r2SCAN run on NbAl (space group P4/mmm) finished: interband ε2 (3 eV) = 16, interband ε2 (5 eV) = 7.7